Calculated properties

## Ta6V6PdPt3 (space group R3)
r2SCAN results
density of states within about 0.4 eV of the Fermi energy: 1.092 states/eV per atom